Calculated properties

When a neutral Ir vacancy in IrRhCuSi [F-43m] (32-atom cell, from the pure elements) is calculated with OFR2 (remark: doubtful: it includes the strain energy of another functional's geometry), the E_form is 0.94 eV.